Simulation summary

Ba in #229, ε = +2.4% along [111], all other strain components zero by GGA-PBEsol → mean nearest-neighbor separation 4.239 angstrom, shortest bond length from Ba to its first coordination sphere 4.239 angstrom, maximum first-shell bond length around barium 4.329 angstrom
dhcp La in P63/mmc by GGA-PBEsol → bulk modulus K 27 GPa; vs measured: bulk modulus 24 GPa (dhcp)